DD-PBE0 on HSE06 geometries run on w-aluminium nitride, nearest-neighbor Mg(Al)–Y(Al) pair, charge 0, spin 1/2, about Cs symmetry, nucleus: Al with 4 N at 1.87 to 1.90 Å, 4.52 Å from the atom with the most spin, mean of 2 alike (remark: the isotropic part lacks core polarization) finished: isotropic ²⁷Al HFCC = 1.31 MHz, b(²⁷Al) = (A∥ − A_iso)/2 = 1.34 MHz